{"formula": "short-circuited SrIrO3/KNbO3/SrIrO3 (001) capacitor with a tetragonal P4mm film and IrO2-terminated electrodes", "case": "17 cation planes thick, ending in KO, cubic perovskite SrIrO3 strained to fit the film, abrupt single-domain model, at the interface that the polarization points toward", "xc": "r2SCAN+rVV10", "remark": "not checked against measurements", "surface density of contacts between the film's K and the electrode's Ir [per nm²]": 25.4, "d_min(K_film–Ir_electrode) [angstrom]": 3.36, "average K(film)–Ir(electrode) contact distance [angstrom]": 3.36, "surface density of contacts between the film's K and the electrode's Sr [per nm²]": 6.3, "d_min(K_film–Sr_electrode) [angstrom]": 3.83, "average K(film)–Sr(electrode) contact distance [angstrom]": 3.83}